Calculated properties

Task: estimate the hybrid DFT (HSE06) result for Eu2H3F (P-3m1, no. 164).
Answer: maximum local spin moment 6.790 μB

Task: estimate the DFT (r2SCAN) result for Ag2MnGeS4 (I-4) (spins parallel).
Answer: maximum local spin moment 4.329 μB